amorphous SiO2 with 4.1 OH per nm², reaction O-SiH(NMe2)2* + H2O → O-SiH(NMe2)(OH)* + HNMe2 (co-reactant's ligand exchange; following O-H* + SiH(NMe2)3 → O-SiH(NMe2)2* + HNMe2; the grafted Si is bonded to one O of the surface), 1.45 nm² cell
functional: HSE06-D3(BJ)//r2SCAN+rVV10
remark: not checked against measurements; one patch of a glass that a learned potential made; the by-product is still bonded
reaction energy from separated reactants to adsorbed products, before desorption: -0.39 eV
desorption energy of the volatile product: 0.18 eV

gallium(III) antimonide (GaSb)
functional: PBEsol (partly with r2SCAN force constants) + 3- and 4-phonon and isotope scattering
remark: not checked against measurements; the host's gap nearly or wholly closes in this functional
average scattering rate τ⁻¹ of 0.5 THz phonons at 300 K: 2.0 ns⁻¹
average scattering rate τ⁻¹ of 1 THz phonons at 300 K: 3.6 ns⁻¹
average scattering rate τ⁻¹ of 1.5 THz phonons at 300 K: 24 ns⁻¹
average scattering rate τ⁻¹ of 2 THz phonons at 300 K: 53 ns⁻¹
average scattering rate τ⁻¹ of 3 THz phonons at 300 K: 99 ns⁻¹

the gas-phase dissociative ionization e⁻ + SiF3(Me-amd) → SiF2(Me-amd)⁺ + F + 2 e⁻, Me-amd: N,N'-dimethylacetamidinato
functional: B2GP-PLYP-D3(BJ)//ωB97X-D3(BJ)
remark: not checked against measurements
0 K thermochemical limit for the reaction: 11.64 eV

a 6-atom Au cluster on Si(111), with one CH3 on each top Si atom, unreacted with the surface
functional: r2SCAN+rVV10
remark: this method missed its lab check
energy of the heaped or upright form less the flat-lying form: 0.12 eV

SiMe4 adsorbed on bare monoclinic HfO2(-111), molecular adsorption, coverage 0.76 nm⁻²
functional: r2SCAN+rVV10
shortest bond from adsorbate H to surface Hf: 2.59 Å

cubic diamond (carbon), H_i defect, net magnetization 0 μB (q = +1), 1 μB (q = 0)
functional: DD-r2SCAN
ΔQ (+1/0): 0.90 amu^½ Å
largest atom displacement on changing charge state, +1/0: 0.49 Å

amorphous Si3N4 film surface with NH2 and NH site densities of 4.3 and 4.3 nm⁻², respectively, reaction N-H* + WOCl4 → N-WCl4(OH)*, 10 Pa gas pressure, 1.16 nm² cell
functional: transition-state theory on ωB97M-V//r2SCAN+rVV10
remark: r2SCAN+rVV10 missed its lab check on sticking probabilities; includes a surface proton's move; its edge-sharing tetrahedra may be unusually reactive; one patch of a glass that a learned potential made; other bonds change too; the slab has a lower form
common logarithm of the forward reaction rate coefficient (per second, from the adsorbed state) at 250 °C: -0.8

isolated slab with 6 metal-atom layers built from bulk P21/c Hf0.5Zr0.5O2 in the (001) orientation, layer-by-layer Hf/Zr alternation, 1 O-to-NH substitution(s) per surface in a 27 Å² cell
functional: HSE06 on r2SCAN+rVV10 geometries
remark: not checked against measurements; sensitive to the arrangement of H
magnitude of the vacuum-level step across the film: 0.13 eV
ionization potential change ΔI compared with the bare slab (bulk valence band top to vacuum level, both faces averaged): -1.00 eV

molybdenite (moly disulfide) [P63/mmc, #194], Sb_Mo defect
functional: r2SCAN+rVV10
antimony Bader net charge at a total defect charge of 0: 1.54 e
antimony Bader net charge at a total defect charge of -1: 1.57 e

Be-doped wurtzite ZnO with Be on 33.3% of cation sites, zero stress, one Zn32Be16O48 SQS supercell, coherent switching path through the planar layered-hexagonal structure
functional: r2SCAN+rVV10
remark: this method missed its lab check; real films switch at far lower fields
forward-switching intrinsic E_c, from the steepest gradient of the energy–polarization path: 27.8 MV/cm
intrinsic E_c from the steepest slope of the path (backward): 28.5 MV/cm

electron-impact dissociative attachment of NiO2 gas forming NiO and O⁻
functional: r2SCAN-D4//ωB97X-D3(BJ)
remark: not checked against measurements; a ground state's spin is unsure
0 K thermochemical limit for the reaction: 1.70 eV

ferroelectric o-phase (Pca21) ZrO2 (001) layer between two grounded Ta-terminated TaC (111) contacts, t_FE = 8 cation layers, B1-TaC strained to the FE lattice, abrupt monodomain model, P vs. cubic fluorite
functional: TASK on r2SCAN+rVV10 geometries
remark: the same calculation in r2SCAN+rVV10 missed its lab check; includes any change in the interface's bonding
electron barrier change ΔΦ_n upon polarization switching (away from the electrode minus toward it): -0.64 eV

WSi2, step along [1-10] on the (110) surface, C11b structure, unreconstructed, one layer high, from the vicinal (1 1 -1) surface with terraces 7.8 Å wide, lowest-energy edge termination in PBEsol at midway chemical potentials, whose least coordinated atom is Si with 5 neighbours, with 1 more Si atom per period than the crystal and its terraces would have
functional: RPBE on rescaled PBEsol geometries
remark: such dipoles came out smaller than the few measured ones
dipole moment per step-edge period μ_step (positive for a work function decrease): -0.108 D

bond scission of adsorbed AlHCl that gives AlCl* and H* on ruthenium (0001)
functional: rev-vdW-DF2
remark: this method missed its lab check
activation barrier relative to the adsorbed reactant: 0.04 eV

Al substituting for Ni at the coincidence interface of NiAl(110) with two sheets of graphene, 1.04 nm² of interface per antisite defect, lattices rotated 30° and matched at 9:20 surface cells, imposed graphene strains 0.8% and -1.2%
functional: r2SCAN+rVV10
remark: not checked against measurements; an idealized interface, with no sites tried inside the graphene
antisite free-surface segregation energy, NiAl fracture surface vs bulk NiAl substitutional site (negative if favourable): -1.29 eV

one Ni atom on free-standing pristine monolayer 1T-TiS2
functional: HSE06+rVV10 on r2SCAN+rVV10 geometries
remark: not checked against measurements
energy barrier for passing through the monolayer from the landing site: 2.07 eV